At the r²SCAN level, LiNbFeGe (space group F-43m, #216) shows an electron density of states mass of 0.85 m_e, an effective density of conduction states at 300 K of 2e+19 per cm³, a distance to the next conduction band of 0.52 eV, a hole mass of 0.89 m_e, a hole density of states mass of 3.7 m_e and an effective density of valence states at 300 K of 1.8e+20 per cm³.
According to r²SCAN, La$_4$Zn (space group I4/mmm, #139) has a plasma frequency of 3.63 eV, a rms Fermi velocity of 4.39 ×10⁵ m/s, a resistivity times mean free path of 17.3 ×10⁻¹⁶ Ω m², a lowest plasma frequency of 2.33 eV, a highest plasma frequency of 4.13 eV and a resistivity times mean free path along best axis of 13.5 ×10⁻¹⁶ Ω m².
At the r²SCAN level, Sr$_2$PdCuAl$_4$ (space group Amm2, #38) shows an electrons per atom (filled shells, Pd 4d) of 9.4, a band centre from the Fermi level (filled shells, Pd 4d) of -3.95 eV, an electrons per atom (filled shells, Cu 3d) of 9.7, a band centre from the Fermi level (filled shells, Cu 3d) of -3.71 eV, an electrons per atom (filled shells, Al 3p) of 2.6 and a band centre from the Fermi level (filled shells, Al 3p) of -2.60 eV.
According to HSE06, MnInPuCl$_6$ (space group P-31c, #163) has a sizes of the largest moments within atomic spheres (Pu) of 4.71 μB and a sizes of the largest moments within atomic spheres (Mn) of 4.50 μB.